First-principles data

crystal & symmetry & method & result \\
\hline
MoPt2 & No. 71 & DFT-PBEsol & DOS near E_F (about ±0.2 eV) 0.595 states/eV per atom; mean Fermi velocity ⟨v_F⟩ 5.480 10⁵ m/s \\
CaSc2FeO6 & No. 148 & AM05+U+SOC & DOS near E_F (about ±0.2 eV) 0.455 states/eV per atom; maximum atom-resolved spin moment 3.861 μB; max. abs. orbital moment on a single atom 0.011 μB \\
Ta3Sb2 & No. 166 & r²SCAN+SOC & DOS near E_F (about ±0.2 eV) 0.468 states/eV per atom \\
CsRbOsCl4Br2 & No. 119 & DFT (LDA) & DOS near E_F (about ±0.2 eV) 0.644 states/eV per atom; spin polarization near the Fermi level -95.60 %; maximum atom-resolved spin moment 1.391 μB \\